Calculated properties

[r²SCAN+rVV10] clean (110) surface of molybdenum, reaction AlMe3 → C3H8Al* + H* (by C-H scission; AlMe3 = trimethylaluminium), 1.12 nm² cell: C–H separation at the saddle point for the bond that breaks = 1.68 Å, lower bound on the imaginary frequency of the transition state = 806 cm-1
[r²SCAN+rVV10] pristine aluminum (111) substrate, surface Al atom (bonded to 9 Al, and to Cl and Mo of the adsorbate; 0.1 Å above the adsorbate-free surface's top heavy atom) beside the adsorbed product of the step MoOCl4 → MoOCl3* + Cl*, coverage 0.91 per nm² (remark: the product may have lower forms): shortest Al-Al bond distance = 2.72 Å, longest Al–Al bond = 2.99 Å, aluminum–chlorine bond distance to the adsorbate = 2.57 Å, aluminum–molybdenum bond distance to the adsorbate = 2.98 Å
[optB88-vdW//rev-vdW-DF2] *CCO → *C2 + *O over Ir(211) (remark: the same calculation in rev-vdW-DF2 missed its lab check): reaction barrier measured from the adsorbed reactant = 1.70 eV
[RPBE] Ni (Fm-3m, no. 225), nitrogen interstitial, ferromagnetic, most stable site, N next to 6 Ni (remark: rough, from a coarse k-mesh): defect relaxation volume = 7.9 Å3
[r²SCAN] additional Cl atom in a-Ti35Si22N43, in one cell, at the highest saddle of the easiest endless path, with nearby atoms Ti 2.37, Ti 2.38, N 2.42, N 2.42, Ti 2.44, N 2.49, Ti 2.55 Å away (remark: a learned potential made the glass): Cl Bader charge = -0.66 e, est. partial vol. of Cl = 19.5 Å3, change in the cell's magnetic moment on adding Cl = -0.55 μB, maximum host-atom displacement (N atom) = 1.06 Å
[optB88-vdW//rev-vdW-DF2] surface reaction SiHCl(ads) → SiCl(ads) + H(ads) on C49-TiSi2(021) with Si termination (lattice parameters a < c < b) (remark: the same calculation in rev-vdW-DF2 missed its lab check): reaction barrier measured from the adsorbed reactant = 0.36 eV
[DD-PBE0 on HSE06 geometries] ordered Hf0.5Zr0.5O2 (Pc, no. 7), substitutional lanthanum on the zirconium site, polar orthorhombic phase, Hf and Zr in alternate (001) planes, charge +2, spin 3/2, about C1 symmetry, nucleus: La with 8 O at 2.29 to 2.91 Å, part of the defect, 4.7 Å from the atom with the most spin (remark: a lower, rearranged state exists; the ground state is unsure; the defect's images may have set the spin's place; the isotropic part lacks core polarization): ¹³⁹La Fermi contact hyperfine coupling = 43.8 MHz, anisotropic HF constant b of ¹³⁹La (defined by A∥ = a + 2b) = 14.1 MHz
[r²SCAN + T-matrix and Boltzmann transport] β-Ga2O3 (C2/m, no. 12), substitutional phosphorus on the oxygen site, threefold (two tetrahedral Ga neighbors) O site, charge +1, P relaxed off the site, no free-carrier scattering, 1e20 defects/cm³, averaged over directions (remark: this method missed its lab check on dopants that give free carriers; the defect's scattering is probably a little low): κ_ph at T = 200 K = 22.7 W m⁻¹ K⁻¹, κ_ph at T = 400 K = 11.3 W m⁻¹ K⁻¹, κ_ph at T = 600 K = 7.68 W m⁻¹ K⁻¹